Calculated properties

ZnO (zinc oxide), Bi incorporated on the Zn sublattice, charge +2, spin 1/2, about C3v symmetry by hybrid DFT (HSE06) -> integrated spin density summed over all Bi sites 0.14 electrons, integrated spin density summed over all O sites 0.82 electrons, integrated spin density summed over all Zn sites 0.04 electrons